## an O dangling bond (backed by one Al) with Cl in place of the O near the interface of amorphous Al2O3 on monolayer WSe2, 1.2 Å into the amorphous Al2O3 from interface 2
HSE06+D3(BJ) results
remark: one site in one model; shallow levels aren't counted; includes a wider rearrangement of the stack
stable charge across the gap of monolayer WSe2: 0.00 e

## non-crystalline In–Ga–Zn oxide with [In]:[Ga]:[Zn] = 1:2:1, O atom (bonded to 1 In and 2 Ga; 2.88 Å from the defect) at an O vacancy holding one H (charge +1; as H on metal; the missing O was bonded to 1 In and 2 Ga; nearest metals Ga at 1.8 Å, In at 2.3 Å, Zn at 2.8 Å, Zn at 2.8 Å and Zn at 3.1 Å)
HSE06 on r2SCAN geometries results
remark: such values missed their lab check; a learned potential made the glass
quadrupole coupling C_Q of ¹⁷O: 6.22 MHz